crystal	symmetry	theory	result
LaPd$_3$Au$_2$	P6/mmm	r²SCAN	formation enthalpy -0.66 eV/atom
CaCdC$_4$N$_4$S$_4$	C2	HSE06	D$_{calc}$ 2.139 g cm⁻³; mean NN distance 1.476 Å; lattice constant a 14.75 Å; cell parameter along the b axis 5.592 Å; cell parameter along the c axis 7.288 Å; mean distance d$_{avg}$ of the 8 nearest atoms from the Cd site 2.720 Å
Cd4ZnS4Se	R3m	Stillinger-Weber (force field)	frequency of the lowest Γ-point optical mode (negative values denote imaginary frequencies) 51.88 1/cm
CdHg$_3$Te$_4$	Amm2	PBEsol	cell volume per atom 34.4 Å^3/atom